Calculated properties

Within r2SCAN meta-GGA, H₂Pd₄Sc (I4/m, tetragonal) is found to have a density of 9.13 g/cm³, an energy above competing phases of 125 meV/atom, a cohesive energy of 4.01 eV/atom and a states at Fermi level of 0.41 per eV per atom.